Simulation summary

Crystal  Case  Functional  Remark  Result
Si(110) with one H on each top Si atom  etch step I(g) → I (on its neighbour Si), with the surface's Si-Si parted (the first reaction of I• near the Si-Si chain bond of (*Si)(*SiH)2SiI), cell area 1.25 nm²  transition-state theory on r2SCAN+rVV10  this method missed its lab check on barriers; a barrierless path may exist; another bond may react more easily; semilocal DFT tends to lower or remove radicals' barriers  log10 of the unimolecular rate constant in s⁻¹ at 25 °C, adsorbed state to transition state 8.7; log10 of the unimolecular rate constant in s⁻¹ at 250 °C, adsorbed state to transition state 10.5; log10 of the unimolecular rate constant in s⁻¹ at 600 °C, adsorbed state to transition state 11.5
β-Si3N4(0001) terminated with 6.0 NH2 and 6.0 NH groups per nm²  reaction N-MoF5* + NH3 + NH3 → N-MoF4(NH2)* + NH3·HF (co-reactant's ligand exchange; following N-H* + MoF6 → N-MoF5* + HF; the grafted Mo is bonded to one N of the surface; one surface proton has also moved), surface supercell of 1.50 nm²  transition-state theory on rev-vdW-DF2//r2SCAN+rVV10  r2SCAN+rVV10 missed its lab check on barriers; the products lie above the transition state; the relay never takes the proton  log10 of the rate coefficient in s⁻¹ for crossing the barrier out of the adsorbed state at 100 °C 1.9; log10 of the rate coefficient in s⁻¹ for crossing the barrier out of the adsorbed state at 200 °C 3.9; log10 of the rate coefficient in s⁻¹ for crossing the barrier out of the adsorbed state at 300 °C 5.3; log10 of the rate coefficient in s⁻¹ for crossing the barrier out of the adsorbed state at 400 °C 6.2
alpha-cristobalite SiO2 (101) surface, single silanol coverage 4.9 /nm²  reaction Hf-O-H* + Ti(OMe)4 → Hf-O-Ti(OMe)3* + MeOH (next cycle's ligand exchange; following O-H* + HfCl4 → O-HfCl3* + HCl and then O-HfCl3* + H2O → O-HfCl2(OH)* + HCl and then O-HfCl2(OH)* + H2O → O-HfCl(OH)2* + HCl and then O-HfCl(OH)2* + H2O → O-Hf(OH)3* + HCl; the grafted Hf is bonded to one O and one OH of the surface), surface supercell of 1.63 nm²  transition-state theory on HSE06-D3(BJ)//r2SCAN+rVV10  r2SCAN+rVV10 missed its lab check on barriers; the products lie above the transition state  log10 of the rate coefficient in s⁻¹ for crossing the barrier out of the adsorbed state at 100 °C 2.4; log10 of the rate coefficient in s⁻¹ for crossing the barrier out of the adsorbed state at 200 °C 4.5; log10 of the rate coefficient in s⁻¹ for crossing the barrier out of the adsorbed state at 300 °C 5.9; log10 of the rate coefficient in s⁻¹ for crossing the barrier out of the adsorbed state at 400 °C 6.9
otherwise Cl-covered Si(001)-2×1 with rebonded SB steps  reaction H* + H* → H2(g) (recombinative desorption) at two neighbouring rebonded atoms at a step's foot (Ge-H and Ge-H), 4.73 nm² cell  transition-state theory on rev-vdW-DF2//r2SCAN+rVV10  r2SCAN+rVV10 missed its lab check on barriers; a state with two lone dangling bonds may have a lower, spin-polarized form  log₁₀ of the first-order rate constant for barrier crossing at 400 °C, in s⁻¹ 4.6; log₁₀ of the first-order rate constant for barrier crossing at 600 °C, in s⁻¹ 6.8; log₁₀ of the first-order rate constant for barrier crossing at 800 °C, in s⁻¹ 8.3; log₁₀ of the first-order rate constant for barrier crossing at 1000 °C, in s⁻¹ 9.2